First-principles data

According to DLPNO-CCSD(T)/CBS//B3LYP-D4 plus ωB97M-V/SMD solvation, the aqueous reaction with reactants CH₃C(O)OOH and GeH₂(GeH₃)₂ and products CH₃COOH and GeH₂(GeH₃)(OGeH₃) (purely implicit solvation in pure water, undissociated molecules at 1 M) (remark: checked against only a few measurements) has a reaction Gibbs energy Δ_rG at 25 °C of -348.1 kJ/mol. According to ωB97M-V/C-PCM//B3LYP-D4, the aqueous reaction HF + Si(SiH3)3(OSiH3) → SiF(SiH3)2(OSiH3) + SiH4 (undissociated molecules at 1 mol/L in pure water, no explicit solvent) (remark: checked against only a few measurements) has a reaction Gibbs energy Δ_rG at 25 °C of -133.0 kJ/mol.